Simulation summary

[HSE06 on r²SCAN geometries] a-InGaZnO (In:Ga:Zn = 1:4:1), O atom (bonded to 3 Ga; 3.02 Å from the defect) at interstitial H (charge -1; as a hydroxyl; nearest metals Ga at 2.3 Å, Zn at 2.6 Å, Ga at 2.6 Å, In at 2.8 Å and Zn at 2.9 Å) (remark: such values missed their lab check; a learned potential made the glass; metals trap two of the electrons, and in HSE06 such forms are almost never as stable as charge +1; includes a lasting rearrangement of the glass): quadrupole coupling C_Q of ¹⁷O = 5.81 MHz
[RPBE on r²SCAN geometries] an extra Ga atom in amorphous TaC, relaxed from the largest voids, mean over sites (remark: the same calculation in r2SCAN missed its lab check; a learned potential made the glass; the glass settled further at some sites; an estimate, as the glass settled further at some sites; a lower path may be missing; other atoms move most in some hops; single hops understate the barrier to diffusion): solution energy at the easiest hop's saddle (against bulk Ga) = 2.31 eV
[rev-vdW-DF2//r²SCAN+rVV10] initially unpassivated ZrN(100) with fluorine adsorbed to an areal density of 9.5 atoms/nm², reaction 1/2 F2(g) → F(surface), 0.84 nm^2 surface supercell (remark: not checked against measurements; a rebuilt layer, which a real surface needn't reach): mean reaction energy (from zero up to this coverage) = -4.60 eV, mean reaction energy (from 7.2 per nm² up to this coverage) = -4.43 eV
[RPBE//rev-vdW-DF2] the reaction MoO2(acac)2* → MoO2(CH3C(O)CHC(CH2)O)(acac)* + H* on Mo(111), acac: acetylacetonate (remark: this method puts whole depositions too far uphill): reaction energy (each species adsorbed separately) = -0.53 eV
[harmonic transition-state theory on r²SCAN+rVV10//rev-vdW-DF2] reaction Hf(N(CH3)2)4(NH)* → Hf(HN(CH3)2)(N(CH3)2)3N* on Hf/N-terminated HfN(100) (remark: the same calculation in rev-vdW-DF2 missed its lab check on barriers): log10 of the forward rate constant in s⁻¹ (200 °C) = -4.4, log10 of the forward rate constant in s⁻¹ (300 °C) = -1.6, log10 of the forward rate constant in s⁻¹ (400 °C) = 0.4, log10 of the backward rate constant in s⁻¹ (300 °C) = 6.2
[r²SCAN on HSE06 geometries] β-trisilicon tetranitride, Al incorporated on the Si sublattice next to Al incorporated on the Si sublattice, charge -1, spin 1/2, about Cs symmetry, nucleus: Si with 4 N at 1.72 to 1.73 Å, 1.73 Å from the atom with the most spin (remark: the isotropic part lacks core polarization): isotropic ²⁹Si hyperfine coupling a = 29.5 MHz, axial ²⁹Si hyperfine coupling b (A∥ = a + 2b) = 0.36 MHz
[ωB97M-V/SMD//B3LYP-D4] breaking of the Y-O bond in a cluster model of Y2O3, YF2(H2O)-OY(OH)2(H2O), on reaction with H3PO4 in the aqueous phase, 1 M etchant, 3 more waters treated explicitly, bond from the metal to the incoming group forms first (remark: this method missed its lab check; in ωB97M-V/SMD it lies below a neighboring minimum, so is no barrier from that side; includes the metal's uptake of water; the metal may hold too few waters; forms with a further bridge, which can be much lower, were left out): Gibbs energy of the third transition state relative to the separated reactants (Y-O breaks, 25 °C) = -147.1 kJ/mol
[DLPNO-CCSD(T)/CBS//B3LYP-D4 plus ωB97M-V/SMD solvation with no outer waters and a literature proton hydration energy] the aqueous equilibrium [Sc(H3SiO4)(H2O)5]²⁺ ⇌ [Sc(H3SiO4)(OH)(H2O)4]⁺ + H⁺, ligand, in any protonation state: silicate (remark: the same calculation in ωB97M-V/SMD missed its lab check; the method's mean absolute error on like measurements is 4.4 log units; a structure keeps a stray imaginary mode): pKa at 25 °C = 4.1
[r2SCAN] rhodium interstitial in amorphous Zn2SiO4, q = -1, average of the lowest-energy sites of the cells (remark: a learned potential made the glass): Bader charge of Rh = -0.09 e, net spin moment = 0.0 μB
[LC-ωPBE + transition-state theory with a kT/h prefactor] HfO2/SiO2/Si(110), Si dangling bond (backed by three Si, a centre of the Pb family) near the interface, 0.8 Å into the Si from interface 4, the lower (110) face of Si against SiO2, total charge 0, reaction: Si• + H2 → Si-H + H (remark: one path at one site in one model; the released atom ends up bonded, not free; the same calculation in HSE06 missed its lab check): log10 of the zero-point-corrected forward rate per second (at 125 °C) = 2.4, log10 of the zero-point-corrected forward rate per second (at 400 °C) = 6.9, log10 of the zero-point-corrected reverse rate per second (at 125 °C) = 2.0, log10 of the zero-point-corrected reverse rate per second (at 400 °C) = 6.7
[HSE06] O interstitial near SiO2 on polar-face 4H-SiC, SiO2/4H-SiC interface 1 (Si face, (0001)), 7.2 Å into the 4H-SiC, bonded to 1 C and 2 Si for q = +2, to 4 Si for q = -2 (remark: one site in one model; its depth differs with its charge): net spin moment (charge state +1) = 1 μB, length of the O atom's shortest bond, to C (charge state +1) = 1.384 Å, intrinsic atomic orbital (IAO) charge of the O atom (charge state +1) = -0.56 e, largest Hirshfeld spin of one atom, on C (charge state +1) = 0.54 μB
[HSE06 at r²SCAN's lattice] α-gallium mononitride, Li incorporated on the Ga sublattice, charge -2, C3v symmetry, local vibrational mode: the highest of 7, mostly of atoms other than the defect's Li, 2-fold degenerate (remark: may lie within the host's longitudinal optical band): harmonic wavenumber = 764 cm-1
[r²SCAN+rVV10] pristine MgO(100) surface, reaction MgCl2(DME)* + 2 H* (on O) → Mg vacancy holding 2 H + MgCl2(DME)(g) (DME = 1,2-dimethoxyethane) at a top Mg atom (originally bonded to 5 O), 1.41 nm^2 surface supercell (remark: not checked against measurements; a state may be metastable): desorption energy of the etch product = 2.84 eV
[PBEsol] hydroxylated α-cristobalite SiO2(101) (single silanols, 4.9 OH/nm²), band of the bend of OH bonded to Hf and Si (the higher in wavenumber of 2 such; one mode per cell) at the reacting site after the step O-Hf(C5H5)(OH)2* + H2O → O-Hf(OH)3* + CpH (earlier: HfCp(NMe2)3 binds at O-H and loses NMe2 as HNMe2, then H2O replaces the grafted group's NMe2 with OH, releasing HNMe2 (twice)), supercell cross-section 1.6 nm² (remark: such values missed their lab check in r2SCAN+rVV10; the product may have lower forms): harmonic wavenumber = 1107 cm-1
[LC-ωPBE-D3(BJ)/SMD//B3LYP-D4] the aqueous cleavage of the Ga-O bond of GaCl2(H2O)-OGa(OH)2(H2O) (a cluster model of Ga2O3) by F⁻, 3 further explicit waters, etchant at 1 mol/L, a path on which the metal first binds the new group (remark: this method missed its lab check; the metal has fewer neighbors than in many solids, so may react far more easily than its film; the metal may hold too few waters; ωB97M-V's barriers on metals are below measured ones; forms with a further bridge, which can be much lower, were left out): Gibbs energy barrier at 25 °C (largest rise from the reactants or any minimum reached first) = 30.5 kJ/mol, log10 of the Eyring rate per bond in s⁻¹ (25 °C, 1 mol/L of etchant) = 7.5
[B3LYP-D4/C-PCM] the second transition state in the aqueous cleavage of the Mo-N bond of MoO2(OH)-NHMoO2OH (a cluster model of the oxidised surface of a nitride of Mo) by HF, 3 further explicit waters, etchant at 1 mol/L, a path on which the metal first binds the new group; at this point: Mo-N breaks: Mo-N distance (bond to the leaving group) = 2.975 Å, magnitude of the imaginary frequency = 349 cm-1